Sc4SnC2Se (space group P-6m2) / HISS / density of states within about 0.4 eV of the Fermi level: 0.169 states/eV per atom
CoNiCu3 (space group #107) / DFT-PBEsol / transverse speed of sound in a polycrystal: 2.927 km/s / elastic Debye temperature: 439.5 K
Cu7Si (space group Fm-3m), neutral Cu vacancy (next to 10 Cu and 2 Si), 32-atom cell, Si-rich / DFT-HSE06 (remark: doubtful: it includes the strain energy of another functional's geometry) / formation energy: 0.83 eV
Sn3Ge3Si8 (space group #160), H substitutional on Ge (site 3 of 3), site fraction 1/9 / PET-OMAD-S (machine-learned potential) / substitution energy: 1.48 eV
LaAu2ZnGa2 (11-20) surface (space group #164), t_film = 4.4 Å / HSEsol (remark: doubtful: it includes the strain energy of another functional's geometry) / surface energy: 1.11 J/m²
CsRbH2Br3Cl (space group #5) / DFT-HSE06 / mean distance from Cl to its nearest neighbour: 1.400 Å / mean distance from Br to its nearest neighbour: 1.774 Å
Mg6S5Se (010) surface (space group #12), t_film = 16.6 Å / HSE12s / calculated smallest direct gap: 2.654 eV
Au12Ge (space group #204), Ga substitutional on Au, site fraction 1/24 / DFT-HSE06 / density of states within about 0.4 eV of the Fermi level: 0.264 states/eV per atom
Ca3Cu2O5 (010) surface (space group #71), t_film = 5.7 Å / DFT-r2SCAN / surface energy: 1.32 J/m²
Mn4AlGe (space group Pmc21), neutral Ge-on-Mn antisite (next to 3 Al, 2 Ge and 7 Mn), 24-atom cell / HISS / density of states within about 0.4 eV of the Fermi level: 0.332 states/eV per atom / spin polarisation near the Fermi level: -27.93 % / net spin moment of the cell: 56.86 μB / largest spin moment on one atom: 4.106 μB
Zr5Ge3N (space group P63/mcm), P substituting for N, 1 in 4 / r2SCAN+SOC (remark: doubtful: it includes the strain energy of another functional's geometry) / substitution energy: 1.49 eV
La2CrGa6 (110) surface (space group #225), t_film = 12.6 Å / DFT-PBEsol (remark: not the ground state) / work function: 4.00 eV
BaSr2RhO5 (010) surface (space group #71), t_film = 5.9 Å / DFT-PBEsol / density of states within about 0.2 eV of the Fermi level: 0.481 states/eV per atom / spin polarisation near the Fermi level: -45.31 % / largest spin moment on one atom: 0.396 μB
FePdNi4 (space group C2/m), (110) surface, 12.8 Å film / OFR2 (remark: doubtful: it includes the strain energy of another functional's geometry) / surface energy: 2.45 J/m²
Y2ZrIr3 (space group P63/mmc), (10-10) surface, 14.6 Å film / r2SCAN+SOC / density of states within about 0.2 eV of the Fermi level: 0.582 states/eV per atom
Pd3AuIn (space group Cmcm), (100) surface, 9.2 Å film / DFT-HSE06 / work function: 4.71 eV